Computed values

r2SCAN+rVV10 predicts that a free-standing (001) film of 6 cation layers cut from polar orthorhombic (Pca21) Hf0.5Zr0.5O2 (polar axis c, Hf and Zr in alternate planes, at +1.5% biaxial strain, bare, faces named by its polarization as cut) (remark: not checked against measurements; the film left that phase as it relaxed, and what it became depends on the search) has an excess stress per face along the cell's 5.11 Å edge (positive if tensile) of -0.52 N/m, an excess stress per face perpendicular to the cell's 5.11 Å edge (positive if tensile) of 3.40 N/m and a magnitude of the shear excess stress per face along the cell's 5.11 Å edge of 5.30 N/m.